Computed values

formula; space group; system; theory; remark; result
Ga5AlP4As2; Cm; -; optB88-vdW; -; direction-averaged hole mass m_h (harmonic mean) 0.189 m_e
FeCa3N3; Cmcm, no. 63; -; vdW-DF-cx; -; "D(E) averaged from about 0.4 eV below to about 0.4 eV above E_F 0.463 states/eV per atom; near-E_F spin polarization 0.35 %; largest local magnetic moment (spin contribution) 1.529 μB"
Ru4Zr5Sc; P4/mmm, no. 123; point defect Ta_Zr (site 3 of 3), 1 in 20; r2SCAN+SOC; doubtful: it includes the strain energy of another functional's geometry; energy of substitution 0.65 eV
HfIrCoIn; Imm2; -; HISS; -; total magnetic moment per atom 0.25 μB/atom
MgCd3S3Se; P1; Bi substituting for Cd (next to 3 S and 1 Se), 1 in 12; AM05; doubtful: it includes the strain energy of another functional's geometry; energy of substitution 2.10 eV
Sc5S7; C2/m, no. 12; point defect O_S (site 4 of 4), 1 in 21; DFT (LDA); -; D(E) averaged from about 0.4 eV below to about 0.4 eV above E_F 0.264 states/eV per atom
RaAs2O6(10-11); P-31m, no. 162; 7.0 Å film; DFT-r2SCAN; -; γ_surf 0.40 J/m2
Co5B2Si; Fmmm, no. 69; -; DFT-r2SCAN; -; "D(E) averaged from about 0.4 eV below to about 0.4 eV above E_F 0.496 states/eV per atom; near-E_F spin polarization -26.05 %; largest local magnetic moment (spin contribution) 1.268 μB"
Sc4Ru2NiGa; R-3m; -; SOGGA11; -; D(E) averaged from about 0.4 eV below to about 0.4 eV above E_F 0.543 states/eV per atom
SrAlNbO5; C2/c; Sn substituting for Al, 1 in 4; DFT-HSE06; -; "calculated largest E_g near the Fermi energy 3.278 eV; calculated ε(lowest unoccupied) − ε(highest occupied) 0.742 eV; net spin magnetization integrated over the cell 1 μB; largest local magnetic moment (spin contribution) 0.133 μB"
ordered Cs0.5K0.5PtO2; Pm, no. 6; point defect Ba_Cs, 1 in 4; DFT-PBEsol; doubtful: it relaxed to a cell whose proportions differ from the given one's by over 8%; D(E) averaged from about 0.4 eV below to about 0.4 eV above E_F 0.522 states/eV per atom
hexagonal VB2; -; point defect Al_B, 1 in 16; DFT-PBEsol; -; energy of substitution 4.58 eV
ordered Ba2As0.5P0.5(101); P4/mmm, no. 123; 4.4 Å film; DFT-r2SCAN; -; γ_surf 0.41 J/m2
MnNi3; I4/mmm; (100) surface, 7.0 Å film; DFT-r2SCAN; not the ground state; "D(E) averaged from about 0.2 eV below to about 0.2 eV above E_F 0.760 states/eV per atom; near-E_F spin polarization -47.78 %; largest local magnetic moment (spin contribution) 4.025 μB"
Au6SrGe(10-10); R-3m, no. 166; 9.9 Å film; DFT-HSE06; -; D(E) averaged from about 0.2 eV below to about 0.2 eV above E_F 0.262 states/eV per atom
ordered BaPt3Sn0.5Ge0.5; C2/m, no. 12; point defect H_i[0], 30-atom cell; mBEEF; -; D(E) averaged from about 0.4 eV below to about 0.4 eV above E_F 0.330 states/eV per atom
Al2BaSe4; Cccm, no. 66; -; DFT-r2SCAN; doubtful: two programs disagree under PBEsol; direction-averaged hole mass m_h (harmonic mean) 0.752 m_e
In2Ba2O5; C2/m, no. 12; -; DFT-HSE06; -; minimum interatomic distance 2.036 Å
SiSe2; P-4m2, no. 115; 2D sheet, 1 layer; SCAN+rVV10; -; direction-averaged hole mass m_h (harmonic mean) 0.523 m_e
ordered HgSe0.6Te0.4(010); Imm2, no. 44; 11.1 Å film; HSEsol; doubtful: it includes the strain energy of another functional's geometry; γ_surf 0.23 J/m2
LaSc3H4I8; Imm2; -; HSE06+D3; -; avg. distance from Sc to its 3 NNs 2.211 Å
Al2Ni2Co; -; slab cut parallel to the (001) plane, about 7 Å thick (on the ordered crystal's own axes), with Ag for the outermost Ni; DFT-PBEsol; -; "average nearest-neighbor distance ⟨d_NN⟩ 2.567 Å; height difference Δz between the highest and lowest atoms 6.693 Å; d_NN between a substituted site and the rest of the film 2.748 Å"
Ti3S5Te; P3m1, no. 156; point defect O_i[0], 36-atom cell; DFT-PBEsol; -; D(E) averaged from about 0.4 eV below to about 0.4 eV above E_F 0.347 states/eV per atom
ordered PbS0.5Te0.5; R3m, no. 160; -; DFT-PBEsol; -; ΔE_f -0.38 eV atom⁻¹
Pd6Ge2S; P-62m; (10-10) surface, 6.0 Å film; HSE12s; doubtful: it includes the strain energy of another functional's geometry; γ_surf 1.36 J/m2
Nb2PdTe6; -; point defect Mo_Nb in a sheet, 1 in 6; r2SCAN+SOC; -; D(E) averaged from about 0.4 eV below to about 0.4 eV above E_F 0.298 states/eV per atom
CaZrCu2; P4/mmm; Ta substituting for Zr, 1 in 8; DFT-PBEsol; -; energy of substitution 0.97 eV
W2Ta; I4/mmm, no. 139; point defect v_W[0], 27-atom cell, W-rich; DFT-PBEsol; -; E_form 4.19 eV
CuScSe2; -; slab cut parallel to the (110) plane, about 11 Å thick (on the ordered crystal's own axes), with S for the outermost Se; DFT-HSE06; -; calculated direct gap E_g,dir 2.161 eV
In2S3(10-10); R-3c, no. 167; 7.6 Å film; DFT-r2SCAN; -; γ_surf 0.33 J/m2
rhombohedral Bi; R-3m, no. 166; point defect Sn_Bi, 1 in 32; HSEsol; doubtful; D(E) averaged from about 0.4 eV below to about 0.4 eV above E_F 0.194 states/eV per atom
Ti3C2Si; P63/mmc, no. 194; point defect Pt_Ti (3-fold site), 1 in 24; PET-OMat-S (machine-learned potential); -; energy of substitution 2.67 eV